Pd13Cu3 (#38), neutral Pd on the Cu site (next to 2 Cu and 10 Pd), in the palladium-rich limit, using a cell of 32 atoms; r²SCAN+D3(BJ); E_form 0.03 eV